{"formula": "ZnInGaO4", "sg": "R3m", "case": "Hf on Zn's site, ordered model, charge +2, no free-carrier scattering, averaged over directions", "xc": "r2SCAN + T-matrix and Boltzmann transport", "remark": "this method missed its lab check on dopants that give free carriers; the defect's scattering is probably a little low; the real, disordered material conducts heat much less well", "κL at room temperature with 1 × 10¹⁷ defects/cm³ [W/m·K]": 24.8, "κph (T = 300 K, n_def = 1 × 10¹⁸ cm⁻³) [W/m·K]": 24.7, "lattice thermal conductivity at room temperature for a defect concentration of 1 × 10¹⁹ cm⁻³ [W/m·K]": 23.9, "lattice thermal conductivity (LTC) with 1 × 10^20 defects/cm^3 at room temperature [W/m·K]": 19.5, "lattice part of the thermal conductivity at room temperature with 1 × 10²¹ defects per cm³ [W/m·K]": 10.8}
{"formula": "fluorinated m-HfO2(-111) at a coverage of 18.3 F atoms nm⁻²", "case": "surface F atom (bonded to Hf; 0.5 Å below the adsorbate-free surface's top heavy atom) beside intact adsorbed hexafluoroacetylacetone (enol), adsorption density 0.76 nm⁻²", "xc": "HSE06 ΔSCF on r2SCAN+rVV10 geometries", "remark": "its lab check passed, but had no case like this; the surface is metastable, as it has a lower form; a bond of the surface opens", "fluorine 1s ionisation energy referred to the adsorbate-free surface's vacuum level after calibration against a single measured line [eV]": 691.20}
{"formula": "clean (100) surface of silicon with p(2×2) ordering of buckled dimers", "case": "Al atom (in C4H10Al; bonded to 2 C, and to 2 Si of the surface) of reacted AlEt3 (split into C4H10Al (on Si) and C2H5 (on Si)), adsorption density 0.85 nm⁻²", "xc": "r2SCAN ΔSCF on r2SCAN+rVV10 geometries", "remark": "its lab check passed, but had no case like this; its calibration, in a metal, may not carry over; other products may be lower", "aluminum 2p3/2 ionisation energy referred to the adsorbate-free surface's vacuum level after calibration against a single measured line [eV]": 77.15}
{"formula": "adsorbed CN on Ru(10-15)", "xc": "rev-vdW-DF2", "remark": "this method missed its lab check", "formation energy referenced to gas-phase CH4, NH3 and H2 [eV]": 0.75}
{"formula": "silanol-terminated SiO2(101) in the α-cristobalite structure, αOH = 4.9 OH/nm² (single silanols only)", "case": "reaction O-H* + B2H6 → O-B2H5* + H2 (first ligand exchange), 1.63 nm² supercell", "xc": "r2SCAN+rVV10", "remark": "not checked against measurements; other bonds change too", "energy of the separated products relative to the separated reactants [eV]": 0.06, "E_rxn with the gaseous product still adsorbed, relative to the separated reactants [eV]": 0.00, "desorption energy of the volatile product [eV]": 0.06}